Simulation summary

Crystal & Space group & Theory & Excess of the least direct gap over the band gap by DD-r2SCANH [eV] \\
\hline
CaHgTi$_{2}$O$_{6}$ & I$\bar{4}$2m & DD-r²SCANH with spin-orbit coupling & 0.11 \\
Zr2TiGeO8 & I-42m & DD-r²SCANH with spin-orbit coupling & 0.00 \\
NaHgAsS$_{4}$ & I$\bar{4}$ & DD-r²SCANH with spin-orbit coupling & 0.07 \\
GaAsHI & P3m1 & DD-r²SCANH with spin-orbit coupling & 0.00 \\
NaPbSnSbO$_{6}$ & R3 & DD-r²SCANH with spin-orbit coupling & 1.04 \\
CrAlP & I4mm & DD-r²SCANH & 0.39 \\
AgC2N3 & P21/m & DD-r²SCANH with spin-orbit coupling & 0.45 \\
Ta$_{2}$SiO$_{6}$ & P4$_{2}$/mnm & DD-r²SCANH with spin-orbit coupling & 0.21 \\
wurtzite MgTe & - & DD-r²SCANH with spin-orbit coupling & 0.00 \\
Rb$_{2}$NaSbSe$_{2}$S$_{2}$ & Fmm2 & DD-r²SCANH with spin-orbit coupling & 0.00 \\
CsTlIn2O4 & I-4 & DD-r²SCANH with spin-orbit coupling & 0.29 \\
CaO & - & DD-r²SCANH & 0.43 \\
LiYMgWN$_{4}$ & P2$_{1}$/c & DD-r²SCANH with spin-orbit coupling & 0.40 \\
Hf(CN$_{2}$)$_{2}$ & Pbcn & DD-r²SCANH with spin-orbit coupling & 0.00 \\
CoAl(BO3)2 & R-3 & DD-r²SCANH & 0.14 \\
CdHfN$_{2}$ & P3m1 & DD-r²SCANH with spin-orbit coupling & 0.00 \\
Ag3AsS4 & Pmn21 & DD-r²SCANH with spin-orbit coupling & 0.00 \\
W$_{4}$Mo$_{3}$Te$_{6}$S$_{8}$ & P$\bar{6}$ & DD-r²SCANH with spin-orbit coupling & 0.00 \\
CaSc2O4 & Pnma & DD-r²SCANH & 0.00 \\
As4S6 & Fd-3m & DD-r²SCANH with spin-orbit coupling & 0.00 \\
MgWO$_{4}$ & Cmmm & DD-r²SCANH with spin-orbit coupling & 0.00 \\
Rb$_{2}$PbO$_{3}$ & Cmc2$_{1}$ & DD-r²SCANH with spin-orbit coupling & 0.01 \\
HgBe$_{3}$Te$_{4}$ & I$\bar{4}$2m & DD-r²SCANH with spin-orbit coupling & 0.41 \\
Cs$_{4}$Fe$_{3}$AuAl$_{3}$H$_{18}$ & P$\bar{1}$ & DD-r²SCANH with spin-orbit coupling & 0.06 \\